Calculated properties

r2SCAN gives CaIr2Al3 (Cmcm) a volume of 18.1 Å³ per atom.
r2SCAN gives Ag2RhIn (P4/mmm) a reflectance (450 nm) of 47 %, a reflectance (550 nm) of 46 %, a reflectance (633 nm) of 50 % and a reflectance (650 nm) of 52 %.
r2SCAN predicts that Y6MoO12 (R-3) has a hole mass (in the ab plane) of 3.0 m_e and a hole mass (along c) of 8.7 m_e.
r2SCAN+rVV10 predicts that NiIrSe4 (P2/m) has a colour CIELAB (L*) of 79, a colour CIELAB (a*) of -2, a colour CIELAB (b*) of 13 and a colour CIELAB (C*) of 13.